DFT results

Within PET-OMat-S (machine-learned potential), Nb₂ZnC (P6₃/mmc, hexagonal) is found to have a volume of 14.9 Å³ per atom.

Within r2SCAN meta-GGA, In₅GaN₆ (P2/m, monoclinic) is found to have a calculated smallest direct gap of 0.645 eV.

Within DFT (PBEsol), ZrTiBSe (P6̄m2, hexagonal) is found to have an energy of formation of -1.05 eV per atom.

LaZn2HgSi (I4mm) was studied in HSE06 hybrid DFT, where its density of states within about 0.2 eV of the Fermi level equals 0.194 states/eV per atom.

Within DFT (PBEsol), MnV2O4 (Fd-3m) (remark: not the ground state) is found to have an energy of formation of -2.01 eV per atom.

Within r2SCAN meta-GGA, TiCo₃Al₂ (P4/mmm, tetragonal) (remark: doubtful; without LO-TO splitting) is found to have a top optical phonon of 387 cm⁻¹.

Pd₂In₂Sn (P3̄m1, trigonal) was studied in PET-MAD-S 1.6 (machine-learned potential), where its volume equals 20.3 Å³ per atom.

Within SCAN+rVV10, NiCu3 (Pm-3m) (on the lattice of PtCu3) is found to have a density of states within about 0.2 eV of the Fermi level of 0.649 states/eV per atom, a mean Fermi velocity of 4.054 10⁵ m/s and a largest spin moment on one atom of 0.000 μB.